DFT results

Calculations on Na3TcN3 in P21/c with r2SCAN yield a number of 4d electrons per technetium atom in filled states of 4.8, a barycentre of the filled part of the Tc 4d band referenced to the valence band edge Ev of -4.46 eV, a number of 2p electrons per nitrogen atom in filled states of 4.2 and a barycentre of the filled part of the N 2p band referenced to the valence band edge Ev of -2.90 eV.
Calculations on Ba2ZnUO6 in Fm-3m, no. 225 with r2SCAN yield a number of 5f electrons per uranium atom in filled states of 2.5, a barycentre of the filled part of the U 5f band referenced to the valence band edge Ev of -2.09 eV, a number of 2p electrons per oxygen atom in filled states of 4.9 and a barycentre of the filled part of the O 2p band referenced to the valence band edge Ev of -2.19 eV.